Within r2SCAN, tetragonal palladium platinum sulfide PdPtS2 (space group P4_2/m) is found to have a net magnetic moment μ of 0.00 Bohr magnetons per atom.
Within r2SCAN, Sc3Zr3OsBi2 (space group P-62m) (remark: the magnetic order is undecided) is found to have a net magnetic moment μ of 0.16 Bohr magnetons per atom.
Within r2SCAN+rVV10, orthorhombic (NH4)2CuBr3 (space group Pnma) is found to have a net magnetic moment μ of 0.00 Bohr magnetons per atom.
Within r2SCAN+rVV10, cubic Li3PS4 (lithium thiophosphate) (space group I-43m) is found to have a net magnetic moment μ of 0.00 Bohr magnetons per atom.